compound  space group  functional  result
phenakite-type BeN4P2  -  r2SCAN  stiffness matrix element C11 447 GPa; stiffness matrix element C12 169 GPa; stiffness matrix element C13 87.5 GPa; stiffness matrix element C33 558 GPa; stiffness matrix element C44 128 GPa; stiffness matrix element C14 0.9 GPa
ordered Ta0.5Nb2.5Ru  I4/mmm  r2SCAN  Ta 5d orbital occupancy per atom 4.0; occupied Ta 5d band center relative to the Fermi level -2.02 eV; Nb 4d orbital occupancy per atom 4.2; occupied Nb 4d band center relative to the Fermi level -2.33 eV; Ru 4d orbital occupancy per atom 7.2; occupied Ru 4d band center relative to the Fermi level -2.95 eV
CrF5Zn  P2_1/c  r²SCAN+U  total magnetic moment per atom 0.4 μ_B/atom
CrLaTe3  Pnma  r²SCAN+rVV10  theoretical smallest direct gap 0.22 eV; theoretical band gap with SOC 0.14 eV